Simulation summary

crystal; symmetry; system; method; remark; result
trigonal Ni2CoSi6; #164; (10-10) surface, 13.1 Å slab; r2SCAN; -; work function 4.9 eV
orthorhombic Hf2SrBaO6; #65; neutral interstitial Sr (Sr(i)), 30-atom supercell; BLYP; doubtful; net μ_spin per cell 0.000 μ_B
hcp nickel; #194; (10-10) surface, 10.8 Å slab; PBE; -; "average nearest-neighbor distance 2.446 Å; film thickness measured between the outermost atomic centers 9.098 Å; shortest interatomic distance 2.412 Å"
rhombohedral MgBa2B6O12; #148; K incorporated on the Ba sublattice (KBa), sublattice concentration 1/4; PBE; -; substitution energy E_sub 4.7 eV